Computed values

SiF4 adsorbed on Si(100)-(2×1), with one H on each dimer atom, coverage 0.85 per nm², intact by RPBE-D3//r2SCAN+rVV10 (remark: not checked against measurements) -> adsorption energy (negative if bound) -0.17 eV
amorphous InGaZnO4 (a-InGaZnO4), Ga atom (bonded to 4 O; 3.75 Å from the defect) at an O vacancy holding one H (charge -1; as H on metal; the missing O was bonded to 2 Ga and 1 Zn; nearest metals Ga at 1.6 Å, Zn at 1.6 Å, Ga at 1.9 Å, Zn at 3.6 Å and Ga at 3.8 Å) by r²SCAN (remark: not checked against measurements; a learned potential made the glass; metals trap two of the electrons, and in HSE06 such forms are almost never as stable as charge +1; includes a lasting rearrangement of the glass; without the cell's charged background, about 0.2 eV higher per unit of positive charge; with the core hole its sign may differ) -> Ga 1s binding energy shift in the initial-state approximation, relative to the Ga mean in the pristine film 0.07 eV, Ga 1s binding energy shift without final-state effects, relative to the same atom in the absence of the defect -0.12 eV
C2H5 adsorbed on Si-terminated TiSi2(111) (Strukturbericht C54) by optB88-vdW//rev-vdW-DF2 (remark: the same calculation in rev-vdW-DF2 missed its lab check) -> formation energy ΔEf with respect to gaseous CH4 and H2 0.87 eV
perovskite CaTiO3, (001) film clamped to the lattice of LaNiO3, space group P21/m, pseudocubic axes a ≤ b by r2SCAN+rVV10 (remark: not checked against measurements) -> unit cell parameter a 3.806 Å, lattice parameter b 3.806 Å, lattice constant c 3.813 Å, V/f.u. 55.23 Å^3, average M–X–M angle between connected octahedra 154.3 °, maximum lattice angle deviation from 90° 0.9 °
an isolated pair of neutral Br and Cs atoms, lowest electronic state found, relative to the separate atoms by scalar-relativistic ωB97M-V (remark: not checked against measurements) -> interaction energy at a separation of 0.7 Å 955.2 eV, interaction energy at a separation of 0.8 Å 582.5 eV, interaction energy at a separation of 0.9 Å 370.1 eV, interaction energy at a separation of 1 Å 246.2 eV, interaction energy at a separation of 1.1 Å 169.0 eV, interaction energy at a separation of 1.2 Å 117.9 eV
isolated neutral Co–Cs atom pair, lowest-energy state found, separate α and β spatial orbitals by scalar-relativistic r2SCAN (remark: spin-contaminated, so the true ground state's may differ) -> net number of unpaired electrons at 0.4 Å 0.00, net number of unpaired electrons at 0.5 Å 0.00
gas-phase reaction Co(tmeda)Cl2 → CoCl2 + tmeda, tmeda: tetramethylethylenediamine by a collision-limit estimate on ωB97M(2)//PBE0-D3(BJ) with Lindemann falloff (remark: not checked against measurements) -> upper-limit log10 k (k in s⁻¹) at 300 °C with 100 Pa of N2 as bath gas -1.9
Nb in Im-3m, lattice vacancy by PBEsol (remark: this method missed its lab check) -> relaxation volume ΔV_rel -7.9 Å^3
amorphous Si3N4 with 4.3 NH2 and 4.3 NH per nm², carrying the product of Mo(C6H6)2 → Mo(C6H6)* + C6H6, H2 adsorbed, 1.16 nm² surface unit cell by r2SCAN+rVV10 (remark: includes a rearrangement of the surface; one patch of a glass that a learned potential made; the adsorbed molecule has a nearly broken bond; the precursor's own reaction is doubtful; the slab has a lower form) -> supercell dipole moment change due to adsorption, positive when the positive end points to the vacuum -0.27 e Å, zero-point vibrational energy correction to E_ads 0.13 eV, harmonic entropy change of adsorption, ΔS_ads(250 °C, 1 bar) -124 J/(mol K)
rock salt Ga0.75Sc0.25N with compensating vacancies on 4.17% of the cation sites and compensating vacancies on 4.17% of the N sites, fully relaxed, single Ga34Sc12N46 SQS by LDA (remark: the same calculation in r2SCAN+rVV10 missed its lab check) -> relative energy with respect to the wurtzite phase 324.8 meV per formula unit
clean TiN (100) facet, reaction Mo(cht)(CO)3 → C10H7MoO3* + H* (by C-H scission, on the surface's metal atoms; Mo(cht)(CO)3 = tricarbonyl(cycloheptatriene)molybdenum) at a full inhibitor layer of acetic acid (bound by AcOH → C2H3O2* + ½ H2; 5.6 per nm²), lateral cell area 1.78 nm², under 10 Pa of gas by transition-state theory on r2SCAN+rVV10 (remark: not checked against measurements; from a constrained structure, not a true saddle; with estimated vibrations) -> Arrhenius activation energy for reaction from the adsorbed state (250 °C) 3.94 eV, log10 of the first-order pre-exponential factor for reaction of the adsorbed species in s⁻¹ at 250 °C 10.8, log k (base 10, k in s⁻¹) for the surface reaction from the adsorbed state at 250 °C -27.1, log10 of the probability of reaction per gas-surface collision at 250 °C -40.0
gaseous WCl5(NCO), name: pentachloro(isocyanato)tungsten by ωB97M-V//ωB97X-D3(BJ) (remark: not checked against measurements) -> IE_v 11.13 eV, first adiabatic ionization energy 9.99 eV